Computed values

When a neutral Bi vacancy in hexagonal BaAgBi [P$\bar{6}$m2] (cell size N$_{atoms}$ = 24) is calculated with PBEsol, the DOS within ~0.4 eV of E$_{F}$ is 0.359 states/eV per atom.
We ran r2SCAN on a neutral Ge antisite on the C site in monoclinic Ge$_{5}$Si$_{2}$C [Pm] (cell size N$_{atoms}$ = 32) and found that its DOS within ~0.4 eV of E$_{F}$ is 0.054 states/eV per atom.
We ran r2SCAN+SOC on Zr replacing Y in hexagonal Y$_{2}$Pt$_{3}$Cu [P6$_{3}$/mmc] (1 of 12 replaced) and found that its DOS within ~0.4 eV of E$_{F}$ is 0.440 states/eV per atom.
We ran LAK on a neutral Ge vacancy in tetragonal NbRu$_{3}$Ge$_{2}$ [P4/mmm] (cell size N$_{atoms}$ = 24) and found that its DOS within ~0.4 eV of E$_{F}$ is 0.525 states/eV per atom.
We ran vdW-DF3-opt1 on Ti5Si3 [I4/mcm] and found that its DOS within ~0.4 eV of E$_{F}$ is 1.072 states/eV per atom.
We ran TM on rhombohedral La$_{2}$Rh$_{3}$Ni [R$\bar{3}$m] and found that its DOS within ~0.4 eV of E$_{F}$ is 0.651 states/eV per atom.
When Ga replacing Si (site 4 of 7) in trigonal GeSi$_{7}$C$_{7}$Sn [P3m1] (1 of 21 replaced) is calculated with r2SCAN, the DOS within ~0.4 eV of E$_{F}$ is 0.064 states/eV per atom.
When a neutral Se vacancy (next to 3 Sc) in rhombohedral ScGeSbSe$_{4}$ [R3m] (cell size N$_{atoms}$ = 28) is calculated with r2SCAN+rVV10, the DOS within ~0.4 eV of E$_{F}$ is 0.264 states/eV per atom.
When Ga substituting for Ge (next to 4 Ir and 5 Ni) in IrNi3Ge2 [Pmc21] (1 in 8) is calculated with HSE06, the DOS within ~0.4 eV of E$_{F}$ is 0.256 states/eV per atom.
When tetragonal Ta$_{2}$Pd$_{9}$Zn [P4/mmm] is calculated with BEEF-vdW, the DOS within ~0.4 eV of E$_{F}$ is 0.517 states/eV per atom.
We ran PBEsol on a neutral Zn vacancy (8-fold site) in hexagonal CaCu$_{2}$Zn$_{9}$ [P6/mmm] (cell size N$_{atoms}$ = 36) and found that its DOS within ~0.4 eV of E$_{F}$ is 0.282 states/eV per atom.
We ran HSE06 on hexagonal MgSn$_{5}$ [P$\bar{6}$2m] (remark: doubtful) and found that its DOS within ~0.4 eV of E$_{F}$ is 0.435 states/eV per atom.
We ran LDA (VWN) on monoclinic TiCo$_{2}$NiSi$_{2}$ [P2$_{1}$/m] and found that its DOS within ~0.4 eV of E$_{F}$ is 0.683 states/eV per atom.
We ran PBEsol on Hf replacing Ti in tetragonal TiCo$_{2}$Al$_{2}$ [I4/mmm] (1 of 5 replaced) (remark: doubtful: the average over energy may be far from the value at the Fermi level itself, and can even change the other way) and found that its DOS within ~0.4 eV of E$_{F}$ is 0.940 states/eV per atom and its spin polarisation near the Fermi level is -30.61 %.
When Ga replacing Si in hexagonal SrAuSi [P$\bar{6}$m2] (1 of 8 replaced) is calculated with TM, the DOS within ~0.4 eV of E$_{F}$ is 0.561 states/eV per atom.
When trigonal Y$_{3}$Pt$_{2}$Au$_{3}$ [P31m] is calculated with PBEsol, the DOS within ~0.4 eV of E$_{F}$ is 0.559 states/eV per atom.